BeCl$_2$ (P$\bar{3}$m1, #164) by GW (G0W0 from PBE) -> theoretical E$_g$ 8.2 eV
3C-GaP by DFT-r2SCAN -> theoretical E$_g$ 1.8 eV; vs experiment: band gap = 2.27 eV (zincblende, 300 K, indirect)